First-principles data

At the HSE06+D3(BJ) level, H at an interstitial site near the interface between the WSe2 monolayer and its amorphous HfO2 overlayer (0.4 Å into the monolayer WSe2 from interface 1, bonded to 1 O at charge +1, bonded to 1 Hf at charge -1) (remark: one site in one model; shallow levels aren't counted; its depth differs with its charge) shows a stable charge q (E_F at the ML WSe2 VBM) of 1 e and a lowest-energy charge state when the Fermi level is at the conduction band edge of the WSe2 monolayer of -1 e.